Task: estimate the transition-state theory on r²SCAN+rVV10 result for the reaction [C4H7O]* + MoOCl4 → Cl* + [C4H7O]MoOCl3* at a full inhibitor layer of butanal (bound by butanal → C4H7O* + ½ H2; 5.6 per nm²) on pristine (100) surface of TiN (1.78 nm² cell, gas at 10 Pa) (remark: not checked against measurements; each molecule is taken to wait as the bound ion; no saddle was found; the adsorbed precursor is ionized, so this holds only at about one per cell; the products lie above the transition state; with estimated vibrations).
Answer: log10 of the forward rate per site in s⁻¹, ignoring the reverse reaction (400 °C) 4.1

Task: estimate the transition-state theory on r²SCAN+rVV10 result for the reaction [C2H5O]* + MoCl5 → Cl* + [C2H5O]MoCl4* at a full inhibitor layer of ethanol (bound by EtOH → C2H5O* + ½ H2; 4.7 per nm²) on clean Cu(111) (1.48 nm² cell, gas at 10 Pa) (remark: not checked against measurements; no saddle was found; the products lie above the transition state; with estimated vibrations).
Answer: log10 of the forward rate per site in s⁻¹, ignoring the reverse reaction (400 °C) 4.1